Crystal	Case	Functional	Remark	Highest stable charge state [e]
ferroelectric lithium niobate	point defect Cuᵢ	HSE06	a lower state may be missing; a charge may not be stable; the carriers may be the host's own; a further charge may be stable; this method missed its lab check	5